formula	symmetry	case	method	result
Ni2Ag6In	Immm, orthorhombic	-	r²SCAN+rVV10	mean density of states in a window of roughly ±0.2 eV centred on EF 0.353 states/eV per atom
NaInAs	P-1, triclinic	-	DFT-LDA	mean density of states in a window of roughly ±0.2 eV centred on EF 0.038 states/eV per atom
LuPd5Al2	I4/mmm, tetragonal	lattice parameters set to NpPd5Al2 values	PBEsol+SOC	mean density of states in a window of roughly ±0.2 eV centred on EF 0.274 states/eV per atom
TaNbNiAl	F-43m, cubic	-	r²SCAN+rVV10	mean density of states in a window of roughly ±0.2 eV centred on EF 1.422 states/eV per atom; average band velocity magnitude at EF 2.154 10⁵ m/s
WMn2B4	Immm	+4.5% biaxial strain in the (010) plane	GGA-PBEsol	mean density of states in a window of roughly ±0.2 eV centred on EF 0.373 states/eV per atom; spin polarization around the Fermi energy -22.02 %; max. atomic spin moment ms 1.785 μ_B; E_strain 61.47 meV atom⁻¹; average of the two in-plane principal stresses (tension taken as positive) 24.68 GPa
CrAl4	I4/m, tetragonal	-	PBEsol+SOC	mean density of states in a window of roughly ±0.2 eV centred on EF 0.465 states/eV per atom; max. atomic spin moment ms 0.441 μ_B; maximum absolute m_orb over all atomic sites 0.006 μ_B
Ru3Ni	Pmm2	-1.5% biaxial strain in the (001) plane	LAK	mean density of states in a window of roughly ±0.2 eV centred on EF 1.044 states/eV per atom; average band velocity magnitude at EF 3.362 10⁵ m/s; E_strain 9.721 meV atom⁻¹; average of the two in-plane principal stresses (tension taken as positive) -7.947 GPa
GaAl3AsSb3	P3m1, trigonal	-	WC	mean density of states in a window of roughly ±0.2 eV centred on EF 0.037 states/eV per atom